{"compound": "MoNbO5F", "space_group": "Pm, monoclinic", "method": "r2SCAN+rVV10", "K_0 [GPa]": 61}
{"compound": "Au2PtO5", "space_group": "P2_1/m, monoclinic", "method": "r2SCAN meta-GGA", "mean atomic volume [Å^3/atom]": 15}
{"compound": "Si2O3I2", "space_group": "Ccc2, orthorhombic", "method": "r2SCAN+rVV10", "calculated bandgap energy [eV]": 4.3}
{"compound": "(121)-oriented Nb2TaLiN4 surface", "space_group": "Pnnm, orthorhombic", "method": "r2SCAN meta-GGA", "surface energy σ [J m⁻²]": 2.2}
{"compound": "AlLi5Se4", "space_group": "P-42m, tetragonal", "method": "r2SCAN meta-GGA", "shear modulus G [GPa]": 25, "Young's modulus (Y) [GPa]": 61}
{"compound": "Cu3Co9O16", "space_group": "P-4", "method": "r2SCAN+U", "mean atomic volume [Å^3/atom]": 10}
{"compound": "AlMgSb", "space_group": "Cmcm, orthorhombic", "method": "r2SCAN+rVV10", "formation enthalpy [eV/atom]": -0.1}
{"compound": "ZnMoO4", "space_group": "P2/c", "method": "r2SCAN meta-GGA", "net spin moment [μB per atom]": 0.0}